Simulation summary

[r2SCAN] BaCa2Ge3O9(01-1) surface (P-1), top layer 2 O, then CaO, from the bulk band edges: EA = 2.9 eV
[HSE06] FeAl3(001) surface (P4_2/mnm), top layer Al, then FeAl, from the bulk band edges: EA = 3.1 eV
[r2SCAN] Cu2CdSiSe2S2 (C2), (201) surface, ending in S over Si, from the bulk band edges: EA = 4.3 eV
[HSE06] Na2UTe2O10 (C2/m), (001) surface, ending in O over Te, from the bulk band edges: EA = 3.6 eV
[r2SCAN] AgCu2PS4(112) surface (I-42m), top layer 2 S, then S, from the bulk band edges: EA = 4.0 eV
[r2SCAN] Sr3HfTi2O9 (P-3m1), (10-10) surface, ending in half a plane of O over SrTiO, 2 O and SrHfO, from the bulk band edges: EA = 4.0 eV
[r²SCAN+rVV10] Ge3F8 (P21/c), (010) surface, ending in 2 F over GeF, from the bulk band edges: EA = 3.5 eV
[r²SCAN+rVV10] Mg3Te2Se(010) surface (Cc), top layer Mg, then MgTeSe, from the bulk band edges: EA = 3.1 eV
[r2SCAN] Zn2GeSiN4(110) surface (I-4), top layer N, then ZnSi, from the bulk band edges: EA = 3.5 eV
[HSE06] La4N2S3(100) surface (Pnnm), top layer half a plane of S, then N, from the bulk band edges: EA = 3.1 eV
[r²SCAN+U] BiCr3(BO3)4(01-12) surface (R32), top layer O, then CrBO (out of BiCrB2O2), O and O, from the bulk band edges: EA = 3.1 eV
[HSE06] Cu2NiMn3O8(01-12) surface (R-3m), top layer 2 O, then NiMn, from the bulk band edges: EA = 4.4 eV
[r²SCAN+rVV10] MgZnSe2(112) surface (P-4m2), top layer MgZnSe2, then MgZnSe2, from the bulk band edges: EA = 3.8 eV
[HSE06] SrCaAuBi(111) surface (F-43m), top layer half a plane of Au, then Ca, from the bulk band edges: EA = 2.8 eV
[r²SCAN+rVV10] Ba3GeO(010) surface (Pnma), top layer half a plane of Ba, then O, from the bulk band edges: EA = 1.5 eV
[HSE06] Sr3TiO5 (I4/mcm), (111) surface, ending in half a plane of Sr2Ti2 over SrO3, from the bulk band edges: EA = -1.0 eV
[r²SCAN+rVV10] HfS2(0001) surface (R-3m), top layer S, then Hf, from the bulk band edges: EA = 5.3 eV
[r²SCAN+U] LiVO(PO4) (Pnma), (001) surface, ending in half a plane of O over V, O, P, Li2O4, P, O, V and 4 O, from the bulk band edges: EA = 4.0 eV
[r2SCAN] Ba2Zn3As2O2 (I4/mmm), (103) surface, ending in ZnO over BaZn, from the bulk band edges: EA = 3.1 eV
[HSE06] CaFeGaO4(110) surface (Cmcm), top layer half a plane of Ca, then 2 O, from the bulk band edges: EA = 0.8 eV
[r²SCAN+rVV10] C10H12Br4N2Pb (C2/m), (010) surface, ending in half a plane of Br over 4 H, from the bulk band edges: EA = 5.6 eV
[r²SCAN+U] Ni3Mo2O8(TeO3) (C2/m), (001) surface, ending in 2 O over O, from the bulk band edges: EA = 4.8 eV
[HSE06] RhSnS(010) surface (P2_1/c), top layer SnS, then Rh, from the bulk band edges: EA = 4.5 eV
[HSE06] BaGaAlTe4 (P4/nbm), (100) surface, ending in 2 Te over BaGaAl, from the bulk band edges: EA = 4.1 eV